DFT results

triclinic C$_{20}$H$_{10}$N$_{4}$O$_{2}$ (P$\bar{1}$), at 3 GPa; HSE06+D3(BJ); electron effective mass 1.37 m_e
C8H2Cl4O4 (C2/m), at 3 GPa; rVV10; electron effective mass 2.13 m_e
trigonal MnNiCl$_{6}$ (P$\bar{3}$1m); HLE16; electron effective mass 2.20 m_e
triclinic C$_{10}$H$_{9}$N$_{3}$ (P$\bar{1}$), at 1.5 GPa; HSE06+D3 (remark: doubtful); electron effective mass 5.30 m_e
orthorhombic B$_{8}$P$_{6}$SbAs (Amm2), uniaxial [001] strain of -1.2%; r2SCAN; electron effective mass 0.30 m_e
rhombohedral BeMg$_{3}$S$_{2}$Se$_{2}$ (R3m), -0.75% (10$\bar{1}$0) biaxial strain; TASK (remark: doubtful); electron effective mass 0.42 m_e
triclinic C$_{6}$Al$_{2}$Cl$_{10}$N$_{2}$S$_{4}$ (P$\bar{1}$); HSE06+D3 (remark: doubtful); electron effective mass 2.82 m_e
MnGaSi (Pnma); HSEsol (remark: doubtful); electron effective mass 0.81 m_e
monoclinic SbSe$_{2}$ (C2/m), +2% equibiaxial strain in (001), other strain components zero; LDA (remark: doubtful); electron effective mass 0.20 m_e
tetragonal SrLaGaO$_{4}$ (strontium lanthanum gallate) (I4mm), using the SrLaAlO$_{4}$ cell parameters; HSE06; electron effective mass 0.56 m_e
orthorhombic InGaS$_{3}$ (Cmc2$_{1}$), -2.4% (010) biaxial strain; r2SCAN+rVV10; electron effective mass 0.26 m_e
tetragonal Ca$_{2}$AgCuS$_{2}$F$_{2}$ (P$\bar{4}$m2), using the Sr$_{2}$AgCuS$_{2}$F$_{2}$ cell parameters; AM05; electron effective mass 0.29 m_e
cubic Ba$_{2}$SrMoO$_{6}$ (Fm$\bar{3}$m); WC; electron effective mass 0.78 m_e
trigonal CaAg$_{2}$S$_{2}$ (P$\bar{3}$m1); WC+SOC; electron effective mass 0.14 m_e
rhombohedral CaTl$_{2}$MoWO$_{8}$ (R3m); mBJ; electron effective mass 2.05 m_e
monoclinic BaAl$_{2}$ZrO$_{6}$ (P2$_{1}$/c), at 2.5 GPa; r2SCAN; electron effective mass 0.93 m_e